DFT results

r2SCAN gives LaPd2In in #194 a minimum eigenvalue of the electron-phonon resistivity tensor ρ_e-ph at room temperature of 15.97 μΩ cm.